Computed values

Formula, Space group, Theory, Magnetic moment [μB/atom]
Th2CoC2, I4/mmm, r2SCAN, 0.00